{"compound": "tetragonal Co2 Rh1 Sc3", "space_group": "I4/mmm, #139", "system": "I4/mmm ordered phase, 67% dissimilar pairs", "method": "PBEsol+DMFT", "largest lasting moment of a d shell in the paramagnet [μB]": 0.224, "largest instantaneous moment of a d shell [μB]": 1.417, "mass enhancement of the quasiparticles": 1.387}
{"compound": "La2CoIn8", "space_group": "P4/mmm", "method": "r2SCAN meta-GGA", "formation energy [eV per atom]": -0.4}